Compound  System  Functional  Remark  Mean length of the stretching bonds [Å]
amorphous SiO2 slab bearing 4.1 OH per square nanometer of surface  band of the Si-O stretch of O bonded to Mo and Si (the lower in wavenumber of 2 such; one mode per cell) at the reacting site before the step O-H* + (O)2MoCl3* → (O)3MoCl2* + HCl (earlier: MoCl5 binds at O-H and loses Cl as HCl, then the grafted group loses Cl as HCl to another O-H), in-plane cell area of 1.5 nm²  PBEsol  one small patch, and a learned potential made the glass  1.662